DFT results

MACE-MPA-0 (machine-learned potential) run on Al2SrAs2 (P63/mmc, no. 194), (11-20) face, 4.0 Å film finished: surface energy = 0.56 J/m2
HSE06 run on Pb2ZnCdAs4 (I-4, no. 82) finished: calculated band gap = 0.00 eV
r²SCAN run on Rh2AgGa2 (P4/mbm), neutral Rh-on-Ag antisite, 30-atom cell finished: mean outward shift of the defect site's first shell of neighbours = -0.012 Å, largest shift of a host atom = 0.148 Å
PBEsol run on AuSrSbSe3 (P21/m, no. 11) (remark: without LO-TO splitting) finished: highest zone-center phonon frequency = 196 cm-1
r²SCAN run on W3Mo3Ni2 (P4mm), neutral W vacancy (next to 4 Mo, 4 Ni and 4 W), 32-atom cell finished: density of states within about 0.4 eV of the Fermi level = 0.873 states/eV per atom
HSEsol run on InAg5Au6 (Immm, no. 71) finished: calculated band gap = 0.00 eV
MS2 run on YScN2 (I41/amd), (001) surface, 7.0 Å film finished: ionization energy = 3.35 eV
r²SCAN run on MnAl3 (P42/mnm), (100) surface, 15.5 Å film finished: net magnetic moment = 0.43 μB/atom
r²SCAN run on GaNiFeMn (F-43m, no. 216), (110) face, 6.0 Å film finished: net magnetic moment = 1.60 μB/atom
r2SCAN0 run on Ta2CuO6 (Imm2, no. 44) finished: calculated widest gap near the Fermi level = 4.609 eV, calculated gap between filled and empty levels = 4.609 eV, largest spin moment on one atom = 0.797 μB; vs measured: Ta2CuO6 (phase not stated): band gap 2.4 eV
HSE06 run on Nb2ZrHfSi2 (I4mm, no. 107), Al on the Si site (next to 4 Hf, 4 Nb and 1 Zr), 1 in 10 finished: substitution energy = 1.57 eV
r2SCAN+SOC run on AgBa6N (R-3, no. 148), neutral interstitial H atom, 32-atom cell finished: density of states within about 0.4 eV of the Fermi level = 1.009 states/eV per atom